Simulation summary

| formula | space group | system | functional | result |
|---|---|---|---|---|
| Y3AgCuAuTe6 | P3m1 | - | perturbation theory (r2SCAN) | electronic permittivity, as AMSET was given it 9.9 |
| VO2F | P21/c | - | r2SCAN | energy above competing phases 5 meV/atom |
| In2AlAsP3H3 | Cmc21 | - | HSEsol, of the electrons alone, at long wavelengths | birefringence 0.064; refractive index 2.642 |
| TbScSe2 | C2/m | (31-1) surface | r2SCAN | work function 2.55 eV |
| MgHf3B4C2 | R-3m | - | PBEsol | net moment 0.00 μB/atom |
| copper vanadium oxide (Cu5V2O8) | P21/c | - | r2SCAN+U | energy of formation -1.41 eV/atom |
| zinc beryllium oxide (ZnBeO2) | I-42d | - | r2SCAN | density 4.91 g/cm³; energy above competing phases 43 meV/atom; cohesive energy 4.98 eV/atom |
| strontium aluminum oxide (Sr3Al2O6) | R3c | (01-12) facet | r2SCAN | surface energy 1.21 J/m2 |